DFT results

Crystal; Case; Method; Remark; Reaction energy to the adsorbed products, relative to the separated reactants [eV]
amorphous HfO2 with 6.7 OH/nm²; "reaction [C5H9O2]* + HfCl4 → Cl* + [C5H9O2]HfCl3* at a full inhibitor layer of pivalic acid (bound by tBuCOOH + OH* → C5H9O2* + H2O; 3.3 per nm²), less one molecule per cell,, 1.19 nm² of surface per supercell"; optB88-vdW//r²SCAN+rVV10; "not checked against measurements; in the adsorbed product the ligand only bridges to the surface; one patch of a glass that a learned potential made"; -2.26